Calculated properties

| compound | symmetry | case | functional | remark | result |
|---|---|---|---|---|---|
| PdZn3 | Pm-3m, #221 | (1 1 1) facet, thickness t = 6.6 Å | r2SCAN+rVV10 | - | work function 4.81 eV |
| ZrPtGe | Pnma | (001) surface, 11.5 Å film | DFT (r2SCAN) | - | surface energy 2.20 J/m² |
| Zr10Ti2PdIn3 | Pmm2 | far pair | hybrid DFT (HSE06) | doubtful: it includes the strain energy of another functional's geometry | interaction energy of the pair (negative for attraction) -0.089 eV |
| MgScNO | P4/mmm, #123 | Cd_Sc, 1 out of 8 | MACE-MPA-0 (machine-learned potential) | - | substitution energy 5.12 eV |